DFT results

| formula | space group | case | theory | remark | result |
|---|---|---|---|---|---|
| (100)-oriented tetragonal RbNa2SbO4 surface | I-42m | 5.9 Å film | DFT-PBEsol | - | electron affinity 3.25 eV |
| Mg2PN3 | Cmc21 | Nb substituting for Mg, 1 in 12 | DFT (LDA) | doubtful: it includes the strain energy of another functional's geometry | substitution energy 4.31 eV |